First-principles data

As5Rh5V4 (space group I-4, No. 82); r2SCAN shifted to the HSE06 gap; refractive index at long wavelengths: 4.47; electronic permittivity: 20.0; refractive index at 589 nm: 6.12; birefringence at long wavelengths: 0.015; birefringence at 589 nm: 0.430; onset of direct absorption at 1 per μm: 1.63 eV
AuLa4Pd3 (space group Pmm2, No. 25); r2SCAN meta-GGA; electrons per atom (filled shells, La 5d): 2.1; band centre from the Fermi level (filled shells, La 5d): -2.09 eV; electrons per atom (filled shells, La 4f): 0.2; band centre from the Fermi level (filled shells, La 4f): -2.17 eV; electrons per atom (filled shells, Pd 4d): 9.2; band centre from the Fermi level (filled shells, Pd 4d): -3.32 eV
LaP2Zr (space group R-3m, No. 166); r2SCAN meta-GGA; plasma frequency: 4.52 eV; rms Fermi velocity: 6.68 ×10⁵ m/s; resistivity times mean free path: 16.6 ×10⁻¹⁶ Ω m²; lowest plasma frequency: 4.36 eV; highest plasma frequency: 4.60 eV; resistivity times mean free path along best axis: 16.2 ×10⁻¹⁶ Ω m²
MoRh2W (space group Pmm2, No. 25); r2SCAN meta-GGA; mean interband ε2 from 800 to 2500 nm: 33